Simulation summary

Q: What does r²SCAN+rVV10 give for monoclinic BrPbS₂Sb [C2/m, monoclinic]?
A: The direction-averaged hole mass m_h (harmonic mean) is 0.819 m0, the isotropic shear modulus μ (Hill approximation) is 12.53 GPa, the Young's modulus (Voigt–Reuss–Hill average) is 33.42 GPa, the Voigt-Reuss-Hill Poisson ratio ν_VRH is 0.333 and the longitudinal wave speed c_L in a polycrystal is 2.998 km/s.

Task: estimate the LDA result for hexagonal Mg₂O₃Zn [P6̄m2, hexagonal] (+1% biaxial strain in the (0001) plane).
Answer: direction-averaged hole mass m_h (harmonic mean) 1.652 m0

Task: estimate the LDA result for triclinic ReSSe [P1̄, triclinic] (+1% biaxial strain in the (001) plane).
Answer: direction-averaged hole mass m_h (harmonic mean) 0.711 m0

Task: estimate the GGA-PBE result for Sc2CS [P3m1] (remark: doubtful).
Answer: direction-averaged hole mass m_h (harmonic mean) 1.492 m0

Q: What does GGA-PBEsol give for monoclinic Ag₂BrCuS₃Te [Cm, monoclinic] (remark: doubtful)?
A: The direction-averaged hole mass m_h (harmonic mean) is 1.049 m0.

Task: estimate the r²SCAN result for a sheet of SnS.
Answer: direction-averaged hole mass m_h (harmonic mean) 0.903 m0

Task: estimate the r²SCAN result for Sn3N4 [P31c] (remark: doubtful).
Answer: direction-averaged hole mass m_h (harmonic mean) 1.496 m0

Q: What does LDA give for cubic Ba₂BiS₆Ta [Fm3̄m, cubic]?
A: The direction-averaged hole mass m_h (harmonic mean) is 0.560 m0.